Calculated properties

| formula | space group | case | theory | ΔE_f [eV] |
|---|---|---|---|---|
| beryllium zinc tin arsenide BeZnSn₂As₄ | I4̄2m | neutral V_{Zn} defect, 32-atom host supercell, chemical potentials taken from the elemental phases | DFT-PBEsol | 2.32 |